| Formula | Symmetry | Theory | Result |
|---|---|---|---|
| SrRuO4 | I41/amd, no. 141 | r2SCAN | nearest neighbours (Ru–O) 1.77 Å; nearest neighbours (Sr–O) 2.53 Å |
| lintisite (Na3LiTi2Si4O14·2H2O) | - | r2SCAN | nearest neighbours (H–O) 0.97 Å; nearest neighbours (Si–O) 1.59 Å; nearest neighbours (Ti–O) 1.82 Å; nearest neighbours (Li–O) 2.00 Å; nearest neighbours (Na–O) 2.32 Å |
| BaCa2Zn6 | P6/mmm, no. 191 | r2SCAN | nearest neighbours (Zn–Zn) 2.48 Å; nearest neighbours (Ca–Zn) 3.28 Å; nearest neighbours (Ba–Zn) 3.35 Å |
| Hf2Cd | I4/mmm, no. 139 | r2SCAN | nearest neighbours (Hf–Hf) 3.05 Å; nearest neighbours (Cd–Cd) 3.06 Å |
| C18H16Br2N4 | P21/c, no. 14 | r²SCAN+rVV10 | nearest neighbours (C–H) 1.08 Å; nearest neighbours (C–N) 1.29 Å; nearest neighbours (C–C) 1.38 Å; nearest neighbours (C–Br) 1.90 Å |
| Ag2Mg3I8 | C2/m, no. 12 | r²SCAN+rVV10 | nearest neighbours (Ag–I) 2.74 Å; nearest neighbours (Mg–I) 2.90 Å |
| K2Np2PuS6 | C2/m, no. 12 | r²SCAN+rVV10 | nearest neighbours (Pu–S) 2.73 Å; nearest neighbours (Np–S) 2.77 Å; nearest neighbours (K–S) 3.21 Å |
| MnAl6 | Cmcm, no. 63 | r2SCAN | nearest neighbours (Mn–Al) 2.44 Å |
| Ba3GaSb2O9 | P-3m1, no. 164 | r2SCAN | nearest neighbours (Sb–O) 2.02 Å; nearest neighbours (Ga–O) 2.04 Å; nearest neighbours (Ba–O) 2.88 Å |
| Sc6Ag5Al | Cmmm | r2SCAN | nearest neighbours (Sc–Ag) 2.88 Å; nearest neighbours (Sc–Al) 2.96 Å |
| Ba8N2S | C2/m, no. 12 | r²SCAN+rVV10 | nearest neighbours (Ba–N) 2.46 Å; nearest neighbours (Ba–S) 3.12 Å |
| Zr3Al2 | P42/mnm, no. 136 | r2SCAN | nearest neighbours (Al–Al) 2.62 Å; nearest neighbours (Zr–Al) 2.80 Å |
| Hf3AuGa3 | C2/m, no. 12 | r2SCAN | nearest neighbours (Ga–Ga) 2.43 Å; nearest neighbours (Au–Ga) 2.50 Å; nearest neighbours (Hf–Ga) 2.77 Å |
| CaPbSe2 | P4/mmm, no. 123 | r²SCAN+rVV10 | nearest neighbours (Ca–Se) 3.02 Å; nearest neighbours (Pb–Se) 3.02 Å |
| Ca2RhZn3 | P63/mmc, no. 194 | r2SCAN | nearest neighbours (Zn–Zn) 2.60 Å; nearest neighbours (Rh–Zn) 2.70 Å; nearest neighbours (Ca–Rh) 3.14 Å |
| Na5Co2O5 | C2/c, no. 15 | r²SCAN+U | nearest neighbours (Co–O) 1.78 Å; nearest neighbours (Na–O) 2.29 Å |
| MgSnO3 | Pnma | r2SCAN | nearest neighbours (Mg–O) 2.04 Å; nearest neighbours (Sn–O) 2.04 Å |
| La12ScSn3 | P4/mmm | r2SCAN | nearest neighbours (La–La) 3.57 Å; nearest neighbours (La–Sn) 3.57 Å; nearest neighbours (La–Sc) 3.58 Å |
| RbZn4Sb3O12 | R3, no. 146 | r2SCAN | nearest neighbours (Sb–O) 1.94 Å; nearest neighbours (Zn–O) 1.94 Å; nearest neighbours (Rb–O) 2.78 Å |
| Mo3CoPtN | P213 | r2SCAN | nearest neighbours (Mo–N) 2.10 Å; nearest neighbours (Co–Pt) 2.52 Å |
| FeRhAl2 | P4/mmm, no. 123 | r2SCAN | nearest neighbours (Fe–Al) 2.56 Å; nearest neighbours (Rh–Al) 2.56 Å |
| CrRh3S4 | P-43m, no. 215 | r2SCAN | nearest neighbours (Cr–S) 2.17 Å; nearest neighbours (Rh–S) 2.30 Å |
| CrGeRuO6 | P42nm, no. 102 | r²SCAN+U | nearest neighbours (Ge–O) 1.87 Å; nearest neighbours (Ru–O) 1.93 Å; nearest neighbours (Cr–O) 1.94 Å |
| C11H11N3O2 | Cc | r²SCAN+rVV10 | nearest neighbours (H–O) 1.02 Å; nearest neighbours (C–H) 1.08 Å; nearest neighbours (C–O) 1.23 Å; nearest neighbours (C–N) 1.32 Å; nearest neighbours (C–C) 1.38 Å |